crystal	symmetry	theory	intensity reflection coefficient at 450 nm [%]	intensity reflection coefficient at 550 nm [%]	intensity reflection coefficient at 633 nm [%]	intensity reflection coefficient at 650 nm [%]
Au8In	I4/mmm	r²SCAN	48	61	86	88